First-principles data

[r2SCAN with independent particles and HSE06's gap, at long wavelengths] TaTe4I in P-1: long-wave birefringence by independent particles = 0.737, long-wave refractive index by independent particles = 4.12